Simulation summary

DFT (r2SCAN) predicts that TbNi₄As₂ [P4₂/mnm] has a Vzz at the Ni nucleus of -1.68 ×10²¹ V/m², an EFG asymmetry parameter η at the Ni site of 0.06, an absolute value of the nuclear quadrupole coupling constant of nickel of 6.57 MHz, a Ni NQR frequency ν_NQR (highest line) of 3.29 MHz, a Vzz at the As nucleus of 7.20 ×10²¹ V/m² and an EFG asymmetry parameter η at the As site of 0.79.